{"formula": "(001)-oriented tetragonal CrAl surface", "sg": "P4/nmm, No. 129", "case": "thickness t = 11.6 Å", "xc": "HSE06", "work function [eV]": 3.2}
{"formula": "(100)-oriented orthorhombic Ta3WMo2 surface", "sg": "Cmmm, No. 65", "case": "thickness t = 11.5 Å", "xc": "HSE06", "work function [eV]": 4.9}
{"formula": "Ru4Pt3", "sg": "I4/mmm", "case": "(110) surface, 5.7 Å film", "xc": "PBEsol", "work function [eV]": 5.2}
{"formula": "Ni3CuAl2", "sg": "P4/mmm", "case": "(110) surface, 4.1 Å film", "xc": "r2SCAN", "work function [eV]": 4.7}
{"formula": "(001)-oriented monoclinic Pd5AuAl6 surface", "sg": "P2/m, No. 10", "case": "thickness t = 19.5 Å", "xc": "r2SCAN", "work function [eV]": 4.8}
{"formula": "YCuP", "sg": "I41md", "case": "(110) surface, 6.9 Å film", "xc": "mTASK", "work function [eV]": 2.7}
{"formula": "(10-10)-oriented hexagonal Pd6Ge2Sb surface", "sg": "P-62m, No. 189", "case": "thickness t = 12.3 Å", "xc": "HSE03", "work function [eV]": 4.5}
{"formula": "Mg3Pt7", "case": "(100) surface slab, ≈14-Å-thick layer, film plane {110} in the underlying cubic frame, outermost Mg exchanged for Zn", "xc": "HSE06", "work function [eV]": 4.9}
{"formula": "La3In2Ga2", "sg": "C2/m", "case": "(010) surface, 4.1 Å film", "xc": "HSE06", "work function [eV]": 2.5}
{"formula": "BaIn2Ga2", "sg": "I4/mmm", "case": "(100) surface, 4.7 Å film", "xc": "r2SCAN", "work function [eV]": 3.6}
{"formula": "RuInO4", "sg": "P2/c", "case": "(010) surface, 11.4 Å film", "xc": "optB88-vdW", "remark": "not the ground state; doubtful", "work function [eV]": 5.5}
{"formula": "HfTiNi2Si2", "sg": "Pmn21", "case": "(100) surface, 7.4 Å film", "xc": "TM", "work function [eV]": 4.4}